crystal & symmetry & case & method & remark & substitutional energy [eV] \\
\hline
InIr$_8$ & I4/mmm & nickel on the iridium site (Ni$_{\mathrm{Ir}}$) (next to 2 In and 10 Ir), site fraction 1/24 & r2SCAN+rVV10 & doubtful: it includes the strain energy of another functional's geometry & -0.12 \\
RhCr & P4/mmm & palladium on the rhodium site (Pd$_{\mathrm{Rh}}$), site fraction 1/16 & LDA & - & 0.37 \\